PtSnI<sub>6</sub> (R-3) was studied in r2SCAN+rVV10, where its total magnetic moment per atom equals 0.00 μB per atom.

TlSbO3 (P-3) was studied in DFT-HSE06, where its calculated VBM–CBM gap equals 2.79 eV.

Pb2ZnF6 (Imm2) was studied in DFT-HSE06, where its total magnetic moment per atom equals 0.00 μB per atom.

Within r2SCAN+U, Li<sub>4</sub>Co<sub>3</sub>CrO<sub>8</sub> (R-3m) is found to have a V/N of 8.2 Å3/atom.

SrMnGe (P4/nmm) was studied in DFT-PBE, where its total magnetic moment per atom equals 0.00 μB per atom.

In3GaBr4 (Cmcm) was studied in r2SCAN+rVV10, where its total magnetic moment per atom equals 0.00 μB per atom.

Rb2CaFeH6 (Fm-3m) was studied in DFT-PBE, where its density ρ equals 3.39 g cm⁻³, its E<sub>hull</sub> (compound itself excluded from the hull) equals 183 meV per atom and its cohesive energy per atom equals 2.32 eV/atom.

Within DFT-HSE06, Pb<sub>2</sub>SeF<sub>2</sub> (P-3m1) is found to have a calculated VBM–CBM gap of 2.31 eV.

1:2 ordered perovskite Ba<sub>3</sub>MgNb<sub>2</sub>O<sub>9</sub> was studied in DFT-PBE, where its density ρ equals 6.06 g cm⁻³, its E<sub>hull</sub> (compound itself excluded from the hull) equals -36 meV per atom and its cohesive energy per atom equals 6.21 eV/atom. Experiment gives Ba3MgNb2O9 (P-3m1) a density of 6.211 g/cm³ (perovskite, theoretical density from lattice constants).

Within DFT-r2SCAN, LiThIrSn (F-43m) is found to have a density ρ of 10.49 g cm⁻³, a cohesive energy per atom of 4.78 eV/atom and an electronic DOS g(E<sub>F</sub>) of 0.572 per eV per atom.

YbNiH<sub>3</sub> (Pm-3m) was studied in DFT-r2SCAN, where its formation energy equals -0.55 eV/atom.

Li<sub>2</sub>ReO<sub>3</sub> (R-3c) was studied in r2SCAN+rVV10, where its max. AM spin splitting equals 0.23 eV, its mean altermagnetic spin-splitting energy ⟨ΔE⟩ equals 0.038 eV and its stabilization energy of the best altermagnetic state over the best non-altermagnetic state equals 84.5 meV per magnetic atom.

Within r2SCAN+U, MgMnFeF6 (P42nm) is found to have a largest atom-resolved magnetic moment of 4.24 μ_B, a saturation magnetization of 0.00 T and a FM stabilisation energy against the most favourable competing order of -8 meV per magnetic atom.

KBe<sub>2</sub>F<sub>5</sub> (I-42m) was studied in r2SCAN+rVV10, where its density ρ equals 2.02 g cm⁻³, its E<sub>hull</sub> (compound itself excluded from the hull) equals 78 meV per atom and its cohesive energy per atom equals 5.02 eV/atom.

ScHf<sub>3</sub>N<sub>5</sub> (Cm) was studied in DFT-r2SCAN, where its formation energy equals -1.96 eV/atom.

Within r2SCAN+rVV10, alpha-SnO is found to have a calculated difference between the minimum direct gap and the fundamental band gap of the freestanding monolayer of 0.21 eV, a monolayer ionization potential of 5.85 eV, a vacuum-level shift from one side of a freestanding layer to the other of 0.00 eV, a calculated band gap shift of the free-standing single layer relative to the bulk of 3.41 eV and an areal magnetization of an isolated monolayer of 0 μB per nm².

Within r2SCAN+rVV10, RbThSbSe (R3m) is found to have a density ρ of 5.98 g cm⁻³, an E<sub>hull</sub> (compound itself excluded from the hull) of 62 meV per atom and a cohesive energy per atom of 4.54 eV/atom.

KBS<sub>2</sub> (C2/c) was studied in DFT-HSE06, where its bulk modulus calculated with the HSE06 hybrid functional equals 22 GPa, its shear modulus (HSE06) equals 11 GPa and its E (HSE06) equals 29 GPa.

CaAu<sub>4</sub>Zn<sub>2</sub> (I4/mmm) was studied in DFT-r2SCAN, where its total magnetic moment per atom equals 0.00 μB per atom.

Within DFT-PBE, NaFeF<sub>3</sub> (R-3) is found to have a density ρ of 3.32 g cm⁻³, an E<sub>hull</sub> (compound itself excluded from the hull) of 74 meV per atom and a cohesive energy per atom of 4.13 eV/atom.

CoWN<sub>2</sub> (P6<sub>3</sub>mc) was studied in DFT-r2SCAN, where its formation energy equals -0.25 eV/atom.

La6Co13Bi (I4/mcm) was studied in DFT-r2SCAN, where its V/N equals 19.2 Å3/atom.

Ra<sub>2</sub>CrWO<sub>6</sub> (I4/mmm) (double counting: following, kelvin: 600) was studied in PBEsol+DMFT at 600 K, paramagnetic, where its E<sub>g</sub> (DMFT, paramagnetic) equals 2.2 eV, its maximum single-axis long-lived local moment of the paramagnetic phase from DMFT equals 3.9 μ_B and its largest unscreened (instantaneous) local moment along one axis within DMFT equals 3.92 μ_B.

Within DFT-r2SCAN, CoInCm2O6 (P21/c) is found to have a largest atom-resolved magnetic moment of 6.37 μ_B, a saturation magnetization of 0.00 T and a FM stabilisation energy against the most favourable competing order of -9 meV per magnetic atom.